Simulation summary

## Mg2 Mn1 N1 Sb1 (P4/mmm, no. 123), element: Mn
PBEsol+U+V results
average linear-response Hubbard U: 5.88 eV
metal–ligand Hubbard ⟨V⟩ (LR): 0.32 eV
d character of the VBM (PBEsol+U+V): 6 %

## manganese(II) bromide (I-42d, no. 122), element: Mn
PBEsol+U+V results
average linear-response Hubbard U: 4.74 eV
metal–ligand Hubbard ⟨V⟩ (LR): -0.11 eV
d character of the VBM (PBEsol+U+V): 8 %